Simulation summary

With r²SCAN, we obtain for NiHf2Si2 in #12 a reflectance at 450 nm of 43 %, a reflectance at 550 nm of 50 %, a reflectance at 633 nm of 51 % and a reflectance at 650 nm of 51 %.
Calculations on IrSrAs in #198 with r²SCAN yield a reflectance at 450 nm of 51 %, a reflectance at 550 nm of 53 %, a reflectance at 633 nm of 42 % and a reflectance at 650 nm of 41 %.
Calculations on LaSbSe in #44 with r²SCAN+rVV10 yield a reflectance at 450 nm of 30 %, a reflectance at 550 nm of 33 %, a reflectance at 633 nm of 36 % and a reflectance at 650 nm of 40 %.
Calculations on Rh3AuGa2 in P4/mmm with r²SCAN yield a reflectance at 450 nm of 53 %, a reflectance at 550 nm of 57 %, a reflectance at 633 nm of 53 % and a reflectance at 650 nm of 54 %.
With r²SCAN, we obtain for Au2Sc6ON in #225 a reflectance at 450 nm of 42 %, a reflectance at 550 nm of 51 %, a reflectance at 633 nm of 50 % and a reflectance at 650 nm of 48 %.
With r²SCAN, we obtain for Zn2Ba2Si3 in #63 a reflectance at 450 nm of 54 %, a reflectance at 550 nm of 56 %, a reflectance at 633 nm of 48 % and a reflectance at 650 nm of 48 %.
With r²SCAN, we obtain for PdScP in #11 a reflectance at 450 nm of 49 %, a reflectance at 550 nm of 49 %, a reflectance at 633 nm of 47 % and a reflectance at 650 nm of 46 %.
With r²SCAN, we obtain for TaPt8 in I4/mmm a reflectance at 450 nm of 62 %, a reflectance at 550 nm of 58 %, a reflectance at 633 nm of 63 % and a reflectance at 650 nm of 64 %.
Calculations on Ag2Pd5Sb in #139 with r²SCAN yield a reflectance at 450 nm of 57 %, a reflectance at 550 nm of 60 %, a reflectance at 633 nm of 63 % and a reflectance at 650 nm of 64 %.
Calculations on Zn3CuCa3 in #12 with r²SCAN yield a reflectance at 450 nm of 66 %, a reflectance at 550 nm of 67 %, a reflectance at 633 nm of 72 % and a reflectance at 650 nm of 73 %.
With r²SCAN, we obtain for Ru3Ta2Sc in #123 a reflectance at 450 nm of 52 %, a reflectance at 550 nm of 52 %, a reflectance at 633 nm of 50 % and a reflectance at 650 nm of 50 %.
With r²SCAN, we obtain for In2LaCa in #123 a reflectance at 450 nm of 60 %, a reflectance at 550 nm of 64 %, a reflectance at 633 nm of 62 % and a reflectance at 650 nm of 62 %.
With r²SCAN, we obtain for Zn2HfSc3 in #123 a reflectance at 450 nm of 45 %, a reflectance at 550 nm of 47 %, a reflectance at 633 nm of 49 % and a reflectance at 650 nm of 49 %.
With r²SCAN, we obtain for AuAgCa4N2 in #38 a reflectance at 450 nm of 46 %, a reflectance at 550 nm of 44 %, a reflectance at 633 nm of 43 % and a reflectance at 650 nm of 44 %.
Calculations on SnIn4LaS8 in #160 with r²SCAN+rVV10 yield a reflectance at 450 nm of 25 %, a reflectance at 550 nm of 24 %, a reflectance at 633 nm of 26 % and a reflectance at 650 nm of 26 %.
Calculations on AlRhSc in #74 with r²SCAN yield a reflectance at 450 nm of 49 %, a reflectance at 550 nm of 49 %, a reflectance at 633 nm of 55 % and a reflectance at 650 nm of 55 %.